{"formula": "Cs2HfWB2O9", "sg": "C2221, #20", "xc": "r²SCAN", "electronic permittivity": 2.69, "lowest optical vibration at Γ [cm⁻¹]": 22, "highest vibration at Γ, with the longitudinal shift [cm⁻¹]": 1428}
{"formula": "MgCo2O4", "sg": "Fd-3m", "xc": "HSE", "calculated band gap [eV]": 4.2}
{"formula": "PbTi2GeW2O12", "sg": "Pc, #7", "xc": "r²SCAN", "calculated least direct gap [eV]": 1.98}
{"formula": "Sc2Mg14N3", "sg": "P-3m1, #164", "xc": "GGA-PBEsol", "magnetic moment [μB per atom]": 0.0}
{"formula": "RbWSbO6", "sg": "P4122, #91", "xc": "r²SCAN", "magnetic moment [μB per atom]": 0.0}
{"formula": "Be4AlAsSe4", "sg": "Cmc21", "case": "(110) surface", "xc": "r²SCAN", "ionization energy [eV]": 6.0}
{"formula": "Li4Mn2As3", "sg": "Imm2, #44", "xc": "r²SCAN", "density [g/cm³]": 3.68, "energy above competing phases [meV/atom]": 43, "cohesive energy [eV/atom]": 3.05, "states at Fermi level [per eV per atom]": 0.23}
{"formula": "CuGaSi2As4", "sg": "I-4, #82", "xc": "HSE06 with spin-orbit coupling where it matters, over all directions", "electron effective mass [electron masses]": 0.17}
{"formula": "AuVO3", "sg": "Imma, #74", "xc": "DD-r2SCANH with spin-orbit coupling", "excess of the least direct gap over the band gap by DD-r2SCANH [eV]": 0.02}
{"formula": "SmAl2C2", "sg": "P-3m1, #164", "xc": "r²SCAN", "bulk modulus [GPa]": 155}
{"formula": "Si2TeS3", "sg": "P21/c, #14", "xc": "r2SCAN+rVV10", "lattice thermal conductivity along a at 300 K by the Boltzmann equation in r2SCAN [W/(m K)]": 0.54, "lattice thermal conductivity along b at 300 K by the Boltzmann equation in r2SCAN [W/(m K)]": 1.99, "lattice thermal conductivity along c at 300 K by the Boltzmann equation in r2SCAN [W/(m K)]": 4.44, "free path beyond which half of the heat is carried at 300 K by the Boltzmann equation in r2SCAN [nm]": 14.9, "mean lattice thermal conductivity with one isotope of each element at 300 K by the Boltzmann equation in r2SCAN [W/(m K)]": 2.31, "share of the heat-carrying phonons' scattering that is by four-phonon collisions at 300 K by the Boltzmann equation in r2SCAN [%]": 13.5}
{"formula": "Ti3O4", "sg": "Cmc21, #36", "xc": "r2SCAN+U", "largest atomic moment [μB]": 1.22, "magnetisation [T]": 0.00, "lead of parallel spins over the best other order [meV per magnetic atom]": -109}